We ran r²SCAN+rVV10 on the reaction O-H* + HfCl4 → O-HfCl3* + HCl at a full inhibitor layer of benzoic acid (bound by PhCOOH + OH* → C7H5O2* + H2O; 5.0 per nm²), less one molecule per cell, on amorphous HfO$_{2}$ surface bearing 6.7 OH groups per nm² (1.19 nm² cell) (remark: a surface atom is drawn up, over an unknown barrier; an unconfirmed saddle; one patch of a glass that a learned potential made; the inhibitors move aside, over an unknown barrier) and found that its net Bader charge of the reacting O atom at the TS is -1.27 e, its net Bader charge of the reacting H atom at the TS is 0.40 e, its net Bader charge of the reacting Hf atom at the TS is 2.54 e and its net Bader charge of the reacting Cl atom at the TS is -0.38 e.
When the reaction Ru(tmm)(CO)3 → Ru(tmm)(CO)2* + CO (Ru(tmm)(CO)3 = tricarbonyl(trimethylenemethane)ruthenium) on α-cristobalite SiO$_{2}$(101) surface with a single-silanol density of 4.9 nm⁻² (1.63 nm² cell) is calculated with r²SCAN+rVV10, the net Bader charge of the reacting O atom at the TS is -1.47 e, the net Bader charge of the reacting Ru atom at the TS is 0.86 e and the net Bader charge of the reacting C atom at the TS is 1.12 e.